First-principles data

Pd2Au2Cu (space group C2/m)
functional: HSE06
N(E) within ~0.2 eV of EF: 0.224 states/eV per atom

Ti6SnSb2, (10-10) film, about 12 Å thick (on the ordered crystal's own axes), with Hf for the outermost Ti
functional: PBEsol
remark: doubtful: the cells may be in different spin or electronic states, so their differences needn't come from the stated change
N(E) within ~0.2 eV of EF: 0.924 states/eV per atom

AuSc, (110) thin film, ca. 14 Å thick, outermost scandium exchanged for manganese
functional: HSE06
N(E) within ~0.2 eV of EF: 0.373 states/eV per atom
spin polarization ratio near the Fermi energy: -0.08 %
maximum local spin moment: 4.663 μ_B

AgPd5Ca6, (010) thin film, ~15 Å thick ({110} of the parent cubic lattice), outermost Ca replaced by La
functional: PBEsol
N(E) within ~0.2 eV of EF: 0.631 states/eV per atom

YLa2Mg(100) slab (space group C2/m), 5.2 Å thick film
functional: PBEsol
N(E) within ~0.2 eV of EF: 1.709 states/eV per atom

AlB7N4P4 (space group Cm), two-dimensional crystal, 1-layer slab
functional: r²SCAN+D3(BJ)
N(E) within ~0.2 eV of EF: 0.048 states/eV per atom

Hf2Co2In, (100) film, about 7 Å thick (on the ordered crystal's own axes), with Ni for the outermost Co
functional: r²SCAN
N(E) within ~0.2 eV of EF: 0.796 states/eV per atom

Sn4AgCo2(10-11) slab (space group R-3m), 10.7 Å thick film
functional: BEEF-vdW
N(E) within ~0.2 eV of EF: 0.773 states/eV per atom

SnHf6C(11-20) slab (space group R-3), 4.2 Å thick film
functional: PBEsol
N(E) within ~0.2 eV of EF: 1.149 states/eV per atom

PtCuCaGe2(100) slab (space group I-4m2), 6.3 Å thick film
functional: HSE12+SOC
remark: doubtful
N(E) within ~0.2 eV of EF: 0.404 states/eV per atom

USiSe (space group I4/mmm), (100) surface, 7.7 Å film
functional: PBEsol
N(E) within ~0.2 eV of EF: 1.929 states/eV per atom
spin polarization ratio near the Fermi energy: 79.30 %
maximum local spin moment: 1.927 μ_B

GaIr3Sc2(10-10) slab (space group P-3m1), 3.8 Å thick film
functional: PBEsol
remark: doubtful
N(E) within ~0.2 eV of EF: 0.382 states/eV per atom